Q: What does HSE06 give for a tetragonal Cu2Sc2Sn(1 0 1) slab [P4/mbm] (thickness t = 4.7 Å)?
A: The DOS within ~0.2 eV of E_F is 0.621 states/eV per atom.

Task: estimate the HSE06 result for the neutral In_{Sc} defect in tetragonal In2Pd5Sc [I4/mmm] (32 atoms per supercell).
Answer: DOS within ~0.4 eV of E_F 0.258 states/eV per atom

Task: estimate the PBEsol result for the In_{Ga} defect in hexagonal Co3Ga2La [P6/mmm] (1/12 substitution).
Answer: energy of substitution 1.06 eV

Task: estimate the PBEsol result for Ru substituting for Al in AlSb [F-43m] (1 in 16).
Answer: net spin magnetic moment per cell 1 μ_B and maximum spin magnetic moment on a single atom 0.452 μ_B

Task: estimate the PBEsol+D3(BJ) result for the Zn_{Cd} defect (next to 4 Se) in monoclinic ordered Cd0.8Hg0.2S0.6Se0.4 [Cm] (1/12 substitution) (remark: doubtful: it includes the strain energy of another functional's geometry).
Answer: energy of substitution -0.30 eV

Q: What does PBEsol give for the neutral Ti_{Zn} defect (next to 1 Ti, 6 Zn and 7 Zr) in orthorhombic TiZn6Zr5 [Cmmm] (36-atom simulation cell, with respect to the elemental phases)?
A: The formation energy E_f is 1.13 eV.

Q: What does r2SCAN+SOC give for Hf substituting for Ta (site 2 of 4) in Ta4WTiC6 [P3m1] (1 in 16) (remark: doubtful: it includes the strain energy of another functional's geometry)?
A: The energy of substitution is -0.76 eV.

Q: What does LDA give for a monoclinic C2OSc8(1 1 0) slab [C2/m] (thickness t = 11.2 Å)?
A: The DOS within ~0.2 eV of E_F is 1.265 states/eV per atom.

Q: What does r2SCAN give for a tetragonal CS3Y4(1 0 0) slab [I4/mmm] (thickness t = 10.8 Å)?
A: The γ_surf is 0.70 J/m².

Q: What does r2SCAN+rVV10 give for the neutral Na_{Sr} defect in monoclinic NaO6RuSr2 [P21/c] (40-atom simulation cell, with respect to the elemental phases) (remark: doubtful: it includes the strain energy of another functional's geometry)?
A: The formation energy E_f is 4.60 eV.

Task: estimate the r2SCAN result for In6As5Sb [P-1].
Answer: DOS within ~0.4 eV of E_F 0.449 states/eV per atom

Q: What does HSE06 give for La2Ni3PdAu3 [Cm]?
A: The DOS within ~0.4 eV of E_F is 0.342 states/eV per atom.

Task: estimate the r2SCAN result for a (001) film of SrIrIn2 (about 8 Å thick).
Answer: WF 3.77 eV

Task: estimate the evGW0@r2SCAN result for hexagonal Li2NbSe4V [P-6m2].
Answer: theoretical widest DOS gap near the Fermi level E_F 0.782 eV and theoretical E_LUMO − E_HOMO 0.782 eV

Q: What does r2SCAN give for the (100) surface of WCo3 [I4/mmm] (3.6 Å film)?
A: The DOS within ~0.2 eV of E_F is 0.754 states/eV per atom, the spin polarisation near the Fermi level is -27.47 % and the maximum spin magnetic moment on a single atom is 1.852 μ_B.

Task: estimate the TASK result for BaSrPbF6 [Imm2].
Answer: orientationally averaged effective hole mass (harmonic average) 2.868 m_e